Simulation summary

AlN (aluminum nitride), nitrogen vacancies, net charge +1 e | r²SCAN (remark: a lower structure may have been missed; this charge state may not be the stable one) | distance from the vacant site to Al (the 3 nearest Al) 1.94 Å | distance from the vacant site to Al (the 4th nearest Al) 2.00 Å
AlAs (aluminum arsenide), arsenic vacancies, net charge +3 e | HSE (remark: a lower structure may have been missed; this charge state may not be the stable one) | distance from the vacant site to Al (the 4 nearest Al) 3.04 Å